crystal  space group  theory  volume [Å³/atom]
inverse spinel MgGa2O4  Imma  PBEsol  10.2